Calculated properties

HSE06 gives a near-interfacial C_i defect in the SiO2-on-4H-SiC(11-20) structure (0.9 Å into the amorphous SiO2 from interface 1, bonded to 1 C + 1 O at charge +2, bonded to 1 O at charge -2) (remark: one site in one model; a metastable level; includes a wider rearrangement of the stack; the defect moves or rebonds away from this site; not converged with the cell's size; its depth differs with its charge; this method missed its lab check; includes rebonding) a vertical level above valence band of 4H-SiC (charge -2 to -1) of 1.61 eV, a relaxation energy after the vertical transition (charge -2 to -1) of 1.05 eV and a mass-weighted displacement ΔQ between the charge states (-1/-2) of 7.8 amu^½ Å.